## Si(111) terminated with 2/3 CH₃ and 1/3 Br under −3% strain
LDA results
energy of grafting: -0.143 eV per site

## ZnGa₂Br₄ (Fddd, No. 70)
HSE06 hybrid DFT results
theoretical lowest direct bandgap: 3.57 eV

## Sn in Al30Ga16B2N48 at +1% strain
HSE (32% exact exchange) results
formation energy relative to the unstrained binary compounds: 80 meV per cation

## Hf₉Pb₄C₆ (R3̄m, No. 166)
r2SCAN+rVV10 results
crystallographic density D_x: 13.05 g/cc
decomposition energy (negative if stable): 35 meV per atom
atomisation energy per atom: 7.08 eV atom⁻¹
N(E_F): 0.35 per eV per atom